Simulation summary

Within r2SCAN, cobalt at the Σ5 (210)[001] symmetric tilt grain boundary in fcc rhodium (substituting for Rh 3.6 Å from the boundary plane, one solute atom per 0.81 nm²) (remark: this method missed its lab check) is found to have an E_seg vs. substitutional solute in bulk Rh (E_seg < 0: segregation favored) of -0.08 eV.